Calculated properties

the reaction Ru(C2H5)Cp(CO)2* → Ru(C2H5)(CO)2* + (Cp)* on Ru(0001) was studied in rev-vdW-DF2 (remark: DFT didn't follow the whole path), where its Ru-C distance in the transition state (breaking bond) equals 2.19 Å, its magnitude of the transition state's imaginary frequency (rigid slab) equals 50 cm-1, its net Bader charge on the adsorbate in the transition state equals -0.88 e and its zero-point correction to the forward barrier equals -0.10 eV.